When the (21-31) face of Ru3ThSi2 (space group P6/mmm) is calculated with r2SCAN+rVV10, the surface energy γ is 2.3 J m⁻².
We ran r2SCAN on the (211) face of Sc3BaN (space group Pm-3m) and found that its surface energy γ is 0.0 J m⁻².
We ran r2SCAN+rVV10 on the (111) face of HgPd2Sc (space group Fm-3m) and found that its surface energy γ is 1.7 J m⁻².
We ran PBE on the (001) face of RuSc2 (space group I4/mmm) and found that its surface energy γ is 0.8 J m⁻².
We ran PBE on the (110) face of Mg3Ac (space group Fm-3m) and found that its surface energy γ is 0.7 J m⁻².
We ran r2SCAN+rVV10 on the (0001) face of HfTlTeSe (space group P3m1) and found that its surface energy γ is 0.3 J m⁻².
When the (10-11) surface of LaPd2 (space group P6/mmm) is calculated with PBE, the surface energy γ is 0.8 J m⁻².
We ran r2SCAN on the (001) face of PtLaGe2 (space group Immm) and found that its surface energy γ is 1.1 J m⁻².
When the (102) face of Pt2CsP2 (space group I4/mmm) is calculated with r2SCAN+rVV10 (remark: perhaps lowered by a distortion), the surface energy γ is 0.5 J m⁻².
We ran r2SCAN+rVV10 on the (001) face of TlMo2Ta7 (space group P4/nmm) and found that its surface energy γ is 0.5 J m⁻².
We ran r2SCAN on the (100) face of PtNiGe (space group Pnma) (ISPIN = 1) and found that its surface energy γ is 1.4 J m⁻².
When the (101) surface of MgMo2S7 (space group P-421m) is calculated with r2SCAN+rVV10 (remark: perhaps lowered by a distortion), the surface energy γ is 0.2 J m⁻².
We ran r2SCAN on the (001) face of PtIrHf (space group Pnma) and found that its surface energy γ is 2.1 J m⁻².
When the (001) face of Ir4LiCsB4 (space group P4/mmm) (differently terminated) is calculated with PBE, the surface energy γ is 0.6 J m⁻².
We ran PBE on the (0001) face of Sn4Au3Cs (space group P-3m1) and found that its surface energy γ is 0.2 J m⁻².
When the (110) surface of LaAuAl3 (space group I4mm) is calculated with PBE, the surface energy γ is 1.2 J m⁻².